DFT results

pristine surface of amorphous InGaZnO4, surface Zn atom (bonded to 3 O, and to F of the adsorbate; 1.5 Å below the adsorbate-free surface's top heavy atom) beside intact adsorbed MoF6, adsorbed at an areal density of 0.86/nm² by r²SCAN ΔSCF on r²SCAN+rVV10 geometries (remark: its lab check passed, but had no case like this; one small patch, and a learned potential made the glass; partly dissociated, with a bond stretched by over 18%; its calibration, in a metal, may not carry over; a bond of the surface opens) → Zn 2p3/2 XPS binding energy referred to the vacuum level of the surface before adsorption and calibrated to a single measured peak 1027.58 eV
fluorinated wurtzite ZnO(0001), with 5.6 bridging F per nm², surface Zn atom (bonded to 3 O and F; 1.3 Å below the surface's top heavy atom; one of 6 alike) by r²SCAN ΔSCF on r²SCAN+rVV10 geometries (remark: its lab check passed, but had no case like this; the slab has an unscreened polarization field; its calibration, in a metal, may not carry over) → Zn 2p3/2 binding energy (referenced to the vacuum level, calibrated to one measured line) 1027.05 eV